compound & symmetry & system & method & lattice parameter a [Å] & unit cell dimension c [Å] & observed \\
\hline
ZrB2 & P6/mmm & AlB2-type structure & DFT (r2SCAN) & 3.168 & 3.551 & a = 3.169, c = 3.53 Å (hexagonal) \\